Calculated properties

Q: What does r2SCAN+rVV10//rev-vdW-DF2 give for the dissociation of adsorbed CH3NCH into adsorbed CH3N and CH on the Si-terminated CoSi2(111) surface (remark: not checked against measurements)?
A: The ΔE of reaction with adsorbates at infinite separation is 1.06 eV.

Q: What does RPBE//rev-vdW-DF2 give for CH2NH* dissociation into CH2* and NH* on the Al/Rh-terminated RhAl(110) surface (remark: not checked against measurements)?
A: The ΔE of reaction with adsorbates at infinite separation is 0.05 eV.

Q: What does r2SCAN+rVV10 give for the reaction [C2H3O2]* + MoO2Cl2 → Cl* + [C2H3O2]MoO2Cl* at a full inhibitor layer of acetic acid (bound by AcOH + OH* → C2H3O2* + H2O; 3.9 per nm²), less one molecule per cell, on amorphous Ta2O5 with 4.7 OH per nm² (1.27 nm² cell) (remark: not checked against measurements; in the adsorbed product the ligand only bridges to the surface; one patch of a glass that a learned potential made; the slab has a lower form)?
A: The ΔE_rxn (separated reactants → adsorbed products) is -1.27 eV.

Q: What does optB88-vdW//rev-vdW-DF2 give for the reaction chain-C6* → CCCCC* + C* on Si-terminated C54-TiSi2(111) (chain-C6: a chain of bare carbon atoms) (remark: not checked against measurements; the surface itself rearranges)?
A: The ΔE of reaction with adsorbates at infinite separation is -0.34 eV.

Q: What does RPBE//rev-vdW-DF2 give for Si2H6* → 2 SiH3* on Cl-precovered Mo(110) (8.9 Cl/nm²) (surface cell area 1.12 nm²) (remark: not checked against measurements; an adsorbed state may be short-lived; the layer rearranges into a higher form than its reference, and a lower one may exist)?
A: The ΔE of reaction with adsorbates at infinite separation is 2.04 eV.

Q: What does rev-vdW-DF2 give for the Langmuir–Hinshelwood step TiF4* + H* → TiF3* + HF* on the Al-terminated (110) face of γ-TiAl (remark: this method puts whole depositions too far uphill)?
A: The ΔE of reaction with adsorbates at infinite separation is 2.63 eV.

Q: What does r2SCAN+rVV10 give for the reaction HfCl4 → HfCl4* (between the inhibitors) at a full inhibitor layer of pivalic acid (bound by tBuCOOH → C5H9O2* + ½ H2; 3.8 per nm²), less one molecule per cell, on clean Ru(0001) surface (1.57 nm² supercell) (remark: not checked against measurements; other bonds change too; the inhibitors move aside, over an unknown barrier)?
A: The ΔE_rxn (separated reactants → adsorbed products) is -2.90 eV.

Q: What does ωB97M-V//r2SCAN+rVV10 with a CCSD(T) cluster correction give for the reaction CF3C2H4SH → C3H4F3S* + H* (by S-H scission, opening one of the surface's Si-O bonds) on OH-terminated amorphous SiO2 (4.1 OH nm⁻²) (1.45 nm² supercell) (remark: not checked against measurements; one patch of a glass that a learned potential made; the slab has a lower form)?
A: The ΔE_rxn (separated reactants → adsorbed products) is -0.43 eV.

Task: estimate the rev-vdW-DF2//r2SCAN+rVV10 result for the reaction Et2S → C4H9S* + H* (by C-H scission, with the H going to the surface's N; Et2S = diethyl sulfide) on bare TiN(100) (1.16 nm² cell) (remark: not checked against measurements).
Answer: ΔE_rxn (separated reactants → adsorbed products) 0.20 eV

Task: estimate the optB88-vdW//rev-vdW-DF2 result for the reaction H2* → 2 H* on Al/Sc-terminated Al3Sc(111) precovered with 13.8 Al per nm² (surface cell area 1.16 nm²) (remark: not checked against measurements).
Answer: ΔE of reaction with adsorbates at infinite separation 0.17 eV

Q: What does r2SCAN+rVV10 give for the reaction Ti(NMe2)4 → Ti(NMe2)3* + NMe2* (Ti(NMe2)4 = tetrakis(dimethylamido)titanium) on clean Cu(111) surface (0.88 nm² supercell) (remark: not checked against measurements)?
A: The annealed-surface reaction energy, separated reactants to adsorbed products is -1.34 eV.

Q: What does HSE06-D3(BJ)//r2SCAN+rVV10 give for the reaction C2H5* → H* + C2H4(g) (β-hydride elimination; the group's β H atom goes to a surface Ga atom that is two bonds from its site) at two bonded surface atoms (Ga-C2H5 and bare As) on otherwise clean GaAs(111)A-2×2 (1.66 nm² surface cell) (remark: not checked against measurements)?
A: The ΔE_rxn (separated products) is 1.62 eV, the reaction energy ΔE before by-product desorption, products adsorbed is 1.13 eV and the desorption energy of the gaseous product is 0.50 eV.